Calculated properties

## monocalcium silicate-walstromite, Se incorporated on the O sublattice (site 1 of 9), 1 of 36 replaced
LDA results
remark: doubtful: it includes the strain energy of another functional's geometry
substitution energy: 5.53 eV